First-principles data

We ran ωB97X-D3(BJ) on the protolytic elimination of CH4 from Sn(CH3)3I + HI to form Sn(CH3)2I2 in the gas phase and found that its r(Sn–I) for the bond formed in the first product is 2.64 Å, its Mayer bond order between the newly bonded Sn and I atoms in the first product is 1.01, its Sn Hirshfeld charge (first product) is 0.43 e, its H-C distance (new bond, second product) is 1.10 Å and its Mayer bond order between the newly bonded H and C atoms in the second product is 1.00.

We ran r2SCAN on a Zn atom (bonded to 6 O; 3.43 Å from the defect) at an O vacancy holding two H (charge +2; as one H on metal and a hydroxyl; the missing O was bonded to 2 Ga and 2 Zn; nearest metals Ga at 1.7 Å, Ga at 2.3 Å, Zn at 2.4 Å, Zn at 2.5 Å and Ga at 3.5 Å) in amorphous Ga-Zn oxide (Ga:Zn = 2:1) (remark: such values missed their lab check; a learned potential made the glass) and found that its C_Q(⁶⁷Zn) is 18.6 MHz and its asymmetry parameter of the nuclear quadrupole interaction is 0.61.